Computed values

Task: estimate the HSEsol+SOC result for cubic Ti-Nb-V-W compound TiNbVW (F$\bar{4}$3m) (at 6 GPa) (remark: without LO-TO splitting).
Answer: ω$_{max}$(Γ) 250 cm^-1

Task: estimate the HSE result for orthorhombic Ta-Ir compound TaIr$_{5}$ (Cmmm) (+1.5% biaxial strain in the (001) plane) (remark: without LO-TO splitting).
Answer: ω$_{max}$(Γ) 209 cm^-1

Q: What does SevenNet-l3i5 (machine-learned potential) give for tetragonal Ag-Hf-Pd compound AgHfPd (P4/nmm)?
A: The mean atomic volume is 18.5 Å3/atom.

Q: What does HSE06+D3(BJ) give for monoclinic N$_{3}$SO$_{2}$F (fluorosulfonyl azide) (Cc) (at 0.5 GPa)?
A: The lowest q = 0 optical phonon frequency ν$_{opt}$ (minus sign if imaginary) is 50.21 cm^-1.